Computed values

Task: estimate the PBEsol result for randomly distributed Al_Ni substitutional defects in NiAl (space group #221) (c = 11.8/100 per lattice site, or 24% relative to Ni sites only) (remark: a cell changed shape, which a film might not allow).
Answer: shortest distance from Ni to the nearest Ni 2.60 Å, shortest distance from Ni to the nearest Al 2.35 Å and shortest distance from Al to the nearest Al 2.52 Å

Task: estimate the r²SCAN result for N at the Σ11 (113)[1-10] symmetric tilt grain boundary in fcc Ir (most stable site, one solute atom per 0.86 nm²).
Answer: shortest N-Ir distance from the solute 1.95 Å, Bader charge of the N solute -0.99 e and Voronoi volume of the N solute 10.0 Å³